Calculated properties

crystal & symmetry & theory & remark & ratio of bulk modulus to shear modulus & compressional wave velocity [km s⁻¹] & v_t [km s⁻¹] & average speed of sound [km s⁻¹] & Debye temperature θ_D [K] & theoretical minimum κ_L [W/m·K] & experiment \\
\hline
Ba3NiSb2O9 & P63/mmc, No. 194 & r2SCAN+U & - & 2.15 & 5.32 & 2.85 & 3.18 & 391 & 1.0 & - \\
NiTaO4 & I41md & r2SCAN+U & - & 2.10 & 6.31 & 3.40 & 3.80 & 513 & 1.5 & - \\
Ba2FeNbO6 & Fm-3m, No. 225 & r2SCAN+U & - & 1.76 & 6.71 & 3.81 & 4.24 & 532 & 1.4 & - \\
Sc6WO12 & R-3, No. 148 & DFT (r2SCAN) & - & 2.17 & 7.66 & 4.09 & 4.57 & 606 & 1.7 & - \\
BaCaRu2Si2 & P4mm, No. 99 & DFT (r2SCAN) & metallic, and in good metals electrons carry most of the heat & 1.25 & 3.85 & 2.40 & 2.64 & 275 & 0.59 & - \\
Sc10Ga3Te3 & P-62m, No. 189 & DFT (r2SCAN) & metallic, and in good metals electrons carry most of the heat & 1.55 & 5.42 & 3.19 & 3.54 & 378 & 0.84 & - \\
TaMnP & Pnma, No. 62 & DFT (r2SCAN) & metallic, and in good metals electrons carry most of the heat & 1.60 & 5.74 & 3.35 & 3.72 & 468 & 1.2 & - \\
Ni9GaB8 & Cmcm & DFT (r2SCAN) & metallic, and in good metals electrons carry most of the heat & 2.55 & 7.16 & 3.63 & 4.07 & 595 & 1.9 & - \\
Y3Mg3CuAgAu & P-6, No. 174 & DFT (r2SCAN) & metallic, and in good metals electrons carry most of the heat & 2.68 & 4.15 & 2.07 & 2.32 & 245 & 0.58 & - \\
Mg3Rh7P4 & C2/m, No. 12 & DFT (r2SCAN) & metallic, and in good metals electrons carry most of the heat & 3.06 & 5.78 & 2.76 & 3.10 & 379 & 1.1 & - \\
Cr2CoGe & F-43m, No. 216 & DFT (r2SCAN) & metallic, and in good metals electrons carry most of the heat & 2.18 & 5.21 & 2.78 & 3.11 & 398 & 1.1 & - \\
Zr3Se4 & Cmmm, No. 65 & DFT (r2SCAN) & metallic, and in good metals electrons carry most of the heat & 2.06 & 4.77 & 2.59 & 2.89 & 305 & 0.70 & - \\
YAuTe2 & Amm2, No. 38 & r2SCAN+rVV10 & metallic, and in good metals electrons carry most of the heat & 1.98 & 3.56 & 1.95 & 2.18 & 216 & 0.46 & - \\
MnFe3Pt12 & P4/mmm, No. 123 & DFT (r2SCAN) & metallic, and in good metals electrons carry most of the heat & 2.63 & 4.50 & 2.26 & 2.54 & 308 & 0.84 & - \\
alpha-MnTe & P63/mmc & r2SCAN+rVV10 & - & 2.10 & 3.82 & 2.06 & 2.30 & 238 & 0.53 & longitudinal speed of sound 3.42 km/s (hexagonal, 82 K, in 40 kOe magnetic field), transverse speed of sound 1.83 km/s (hexagonal, 81 K, in 40 kOe magnetic field), Debye temperature 160 K (hexagonal) \\
As2TeSe2 & R-3m, No. 166 & r2SCAN+rVV10 & - & 1.57 & 3.52 & 2.07 & 2.29 & 234 & 0.50 & - \\